Computed values

At the N12 level, SrIrPdO6 in P312 shows a volume of 13.8 Å³ per atom.
At the PBEsol level, PbHfSe₃ in Pm3̄m, no. 221 shows a volume of 26.9 Å³ per atom.
According to r2SCAN, Ta6Te in C2/c has a volume of 19.7 Å³ per atom.
At the r2SCAN level, NaAgGaAlO₄ in I4̄, no. 82 (I4̄ configuration, 33% heteroatomic pairs) shows a volume of 12.8 Å³ per atom.